DFT results

- orthorhombic O12Pb3SrTi4 (#38): DFT-r2SCAN a-axis lattice constant 7.809 Å, b lattice parameter 7.800 Å, c lattice constant 8.258 Å, crystal density 7.215 g/cm^3, mean nearest-neighbour distance 2.015 Å
- CaLaCd (I4mm): SevenNet-l3i5 (machine-learned potential) (remark: doubtful: it relaxed to a cell whose proportions differ from the given one's by over 8%; without LO-TO splitting) highest Γ-point phonon frequency 136 cm⁻¹
- rhombohedral Ba2Zn3 (#166): MACE-MPA-0 (machine-learned potential) (remark: without LO-TO splitting) highest Γ-point phonon frequency 112 cm⁻¹
- tetragonal La2Pd4SiSn3 (#115): MS-PBEl V/N 21.5 A^3/atom